DFT results

When Ba4AsTe2I in I4/mmm (on the lattice of Ba4SbTe2I) is calculated with r2SCAN, the minimum optical phonon frequency ω_min at the Γ point (imaginary modes negative) is 40.29 cm-1. We ran PET-OMat-S (machine-learned potential) on Hf2Co in I4/mcm and found that its minimum optical phonon frequency ω_min at the Γ point (imaginary modes negative) is 77.65 cm-1. When NaAlAsH in P63mc is calculated with r2SCAN, the minimum optical phonon frequency ω_min at the Γ point (imaginary modes negative) is 60.03 cm-1, the average ε∞ is 5.742, the polarization-averaged long-wavelength refractive index is 2.396 and the birefringence n∥ − n⊥ relative to the optic axis is -0.444. We ran PET-OMAD-S (machine-learned potential) on MgCu2In in Fm-3m and found that its minimum optical phonon frequency ω_min at the Γ point (imaginary modes negative) is 97.71 cm-1. When SbRh3 in Pm-3m is calculated with PET-OMat-S (machine-learned potential), the minimum optical phonon frequency ω_min at the Γ point (imaginary modes negative) is 115.1 cm-1. We ran PBEsol on D022 VNi3 and found that its minimum optical phonon frequency ω_min at the Γ point (imaginary modes negative) is 214.2 cm-1. We ran r2SCAN on Hg3Zn3SeTe5 in P3m1 (at 1.5 GPa) and found that its minimum optical phonon frequency ω_min at the Γ point (imaginary modes negative) is 10.92 cm-1. When Zr5Ru3 in P4/mmm (lattice fixed to that of Ti5Ru3) is calculated with r2SCAN, the minimum optical phonon frequency ω_min at the Γ point (imaginary modes negative) is 87.17 cm-1. We ran PBEsol on PtSb2 in Fm-3m and found that its minimum optical phonon frequency ω_min at the Γ point (imaginary modes negative) is 113.1 cm-1. We ran PBEsol on delafossite CuInO2 in R-3m (+1% uniaxial strain along [0001]) and found that its minimum optical phonon frequency ω_min at the Γ point (imaginary modes negative) is 124.9 cm-1, its mean κ_lat (T = 300 K) is 29.14 W m⁻¹ K⁻¹, its κL (⊥ c, 300 K) is 24.47 W m⁻¹ K⁻¹, its c-axis lattice thermal conductivity at 300 K is 38.49 W m⁻¹ K⁻¹ and its mean phonon thermal conductivity κph at 300 K, excluding phonon-isotope scattering is 29.80 W m⁻¹ K⁻¹. When Ge3SSe2 in C2/c is calculated with PBEsol, the minimum optical phonon frequency ω_min at the Γ point (imaginary modes negative) is -89.04 cm-1. When Sn5SSe2Te2 in R3m is calculated with r2SCAN (remark: doubtful: this method may have relaxed the cell to another structure than the given one), the minimum optical phonon frequency ω_min at the Γ point (imaginary modes negative) is 29.38 cm-1. We ran HSE06 on Te in P3121 (+1% uniaxial strain along [0001]) and found that its minimum optical phonon frequency ω_min at the Γ point (imaginary modes negative) is 83.09 cm-1. When SnTeS4 in C2/m is calculated with r²SCAN+D3(BJ), the minimum optical phonon frequency ω_min at the Γ point (imaginary modes negative) is 21.71 cm-1. We ran PET-OMat-S (machine-learned potential) on V2S5 in C2/c and found that its minimum optical phonon frequency ω_min at the Γ point (imaginary modes negative) is 83.42 cm-1. We ran MACE-MPA-0 (machine-learned potential) on NiAgCu2 in I-4m2 and found that its minimum optical phonon frequency ω_min at the Γ point (imaginary modes negative) is 121.5 cm-1.